DFT results

We ran HSE06 on r2SCAN geometries on In₂O₃:Nb (Ia-3, [Nb] = 9.5×10²⁰ cm⁻³, 3.12% of In sites) (periodic array of neutral dopants, site beside 6 O, at the undoped r2SCAN lattice, site symmetry 2, no spin-orbit coupling) (remark: not checked against measurements; another form is close in energy, and other methods may prefer it; its carriers just fill a band of the ordered array, and might be free in a random alloy) and found that its mean energy of the lowest Nb d level in the conduction band (above the valence band edge) is 4.54 eV, its bottom of the lowest Nb d level in the conduction band (above the valence band edge) is 4.51 eV, its top of the lowest Nb d level in the conduction band (above the valence band edge) is 4.57 eV, its filling of the lowest Nb d level in the conduction band is 0.0 % and its share on Nb of the lowest Nb d level in the conduction band is 61 %.